Calculated properties

crystal  space group  theory  remark  magnetic moment per atom [Bohr magnetons per atom]
Pd4P  I422  r²SCAN  -  0.00
IrRhPaBa  Pmmn, #59  r²SCAN  -  0.00
DyNiB4  Pbam  r²SCAN  4f moments left out  0.00
PbSnTe2  R-3m  r²SCAN+rVV10  -  0.00
ThSi₂  I4₁/amd, #141  GGA-PBE  -  0.00
Al₄Fe₈U  I4/mmm, #139  r²SCAN  -  1.22
Sr₂NI  R3̄m, #166  r²SCAN+rVV10  -  0.00
V₄Lu₃PbO₁₆  I4̄2m, #121  r²SCAN  -  0.00
NiPr₂As₂  P6₃/mmc, #194  r²SCAN  4f moments left out  0.00
Os₂BaB₂  I4/mmm, #139  r²SCAN  -  0.00
CaAgSi  Imm2  r²SCAN  -  0.00
PdBa₃O  Pnma, #62  r²SCAN+rVV10  -  0.00